Formula, Symmetry, Method, Calculated band-gap energy [eV]
C2H6TeSBr4, "P-1, no. 2", HSE06, 2.6
W2TeSe3, P3m1, HSE06, 1.3